Calculated properties

r²SCAN gives MnO3 (space group Ama2) a net spin moment of 0.00 μB/atom.
r2SCANh gives monoclinic vanadium trioxide a net spin moment of 0.00 μB/atom.
r²SCAN predicts that hexagonal close-packed zirconium has a net spin moment of 0.00 μB/atom.
r²SCAN predicts that Au2TiSi (space group P21/m, #11) has a net spin moment of 0.00 μB/atom.